Simulation summary

Within DFT (r2SCAN), BiIn4Mg3 (space group No. 12) is found to have a worst-axis resistivity scaling figure of merit ρ0 × λ of 15.8 ×10⁻¹⁶ Ω m². Within DFT (r2SCAN), Ca2GaPt3Si4 (space group No. 115) is found to have a worst-axis resistivity scaling figure of merit ρ0 × λ of 22.2 ×10⁻¹⁶ Ω m². HfNi5Si (space group No. 123) was studied in DFT (r2SCAN), where its worst-axis resistivity scaling figure of merit ρ0 × λ equals 31.3 ×10⁻¹⁶ Ω m². Fe2PtCu (space group P4/mmm) was studied in DFT (r2SCAN), where its worst-axis resistivity scaling figure of merit ρ0 × λ equals 11.7 ×10⁻¹⁶ Ω m² and its transport spin polarization Pt equals 44 %.